Simulation summary

Within DD-r²SCAN, the (V_O–F_O) defect complex in m-ZrO₂ (ground-state configuration in each charge state) (remark: not checked against measurements) is found to have a lowest of the three principal elastic dipole components, charge -1, Fermi level pinned to the VBM (positive = lattice dilation) of -1.3 eV, an intermediate principal value of the force dipole tensor (elastic dipole, positive for dilation of the crystal) in the -1 charge state, EF at the valence band top of 0.9 eV and a maximum eigenvalue of the elastic dipole tensor Pij for q = -1 and EF = E_VBM (positive = expansive) of 9.0 eV.
An N atom (bonded to C and N, and to Ru of the surface) of intact adsorbed 1,2,4-triazole on Ru(0001), with a quarter layer of O in hcp hollows (2×2) (coverage 0.99 per nm²) was studied in r²SCAN on r²SCAN+rVV10 geometries, where its Bader atomic charge q(N) in the electronic ground state equals -0.77 e, its atoms-in-molecules (AIM) charge on N with the core vacancy present and its charge counted equals -0.82 e and its extra electrons in the adsorbate's Bader volumes with the core hole relative to the ground state (overestimate of charge transfer) equals 0.60.
t-Hf₀.₅Zr₀.₅O₂:Gd (P42/nmc) with 6.25% Gd on the cation sublattice and 1.56% charge-compensating V_O on the O sublattice (in-plane lattice fixed to the polar phase's (111) plane at +2% biaxial strain, most stable orientation of this phase, one Hf₁₅Zr₁₅Gd₂O₆₃ special quasirandom structure) was studied in r²SCAN+rVV10 (remark: the tetragonal cell is distorted, and is tetragonal only on average), where its effective coordination number (ECN) of Gd equals 7.6, its mean Gd bond length equals 2.357 Å, its effective coordination number (ECN) of Hf equals 6.2, its mean Hf bond length equals 2.115 Å, its effective coordination number (ECN) of Zr equals 6.6 and its mean Zr bond length equals 2.158 Å.
Within rev-vdW-DF2, adsorbed RhCl₂ on the Si-terminated (011) surface of MnP-type RhSi (axis convention b < a < c) (remark: this method missed its lab check; some starts fell apart, so it may be short-lived) is found to have a formation energy relative to Rh(s), HCl(g) and H₂(g) of -1.64 eV.
The V_Sc–Cl complex in Al₃Sc (space group No. 221) (nearest neighbors of Cl: 12 Al) was studied in r²SCAN+rVV10 on rescaled r²SCAN geometries (remark: not checked against measurements), where its ZPE-uncorrected E_bind(Cl_i–vacancy) with attraction taken as positive equals 2.62 eV and its vacancy trap binding energy for the chlorine interstitial (attraction positive, r2SCAN ZPVE included) equals 2.63 eV.
a shorted metal-ferroelectric-metal structure of Pca2_1 Hf₀.₅Zr₀.₅O₂(001) with Mo(110) as top and bottom electrodes (8 cation planes thick, ordered alloy, bcc Mo strained to fit the film, abrupt single-domain model, polarization counted from cubic fluorite, with 1/2 O removed and 1/2 F added for each outermost cation at its top interface, polarized away from the top interface) was studied in RPBE on r²SCAN+rVV10 geometries (remark: not checked against measurements), where its out-of-plane electric field in the film (negative when opposite to the polarization) equals -0.6 MV/cm.
The (Si_Al–C_N) defect complex in w-AlN (ground-state configuration in each charge state) was studied in r²SCAN (remark: the pair may not be bound; one charge would lose its carrier to a band; not checked against measurements), where its (2+/+) level relative to the valence band maximum equals -0.37 eV, its linear pressure coefficient of ε(+2/+1) − E_VBM equals -10 meV/GPa and its shift per unit pressure of the (+2/+1) trap depth measured from the conduction band edge, EC − ET equals 52 meV/GPa.
polar o-HfO₂ with 6.25% of the cations replaced by Ca and 3.12% of the O sites left vacant as compensation ((111) film, 0% biaxial strain, Hf₃₀Ca₂O₆₂ SQS cell, single domain, axis 1 = long axis, axis 3 ∥ P (fluorite reference)) was studied in r²SCAN+rVV10 (remark: not checked against measurements), where its effective piezoelectric coefficient d33,f of a clamped film along the film normal equals -1.78 pm/V.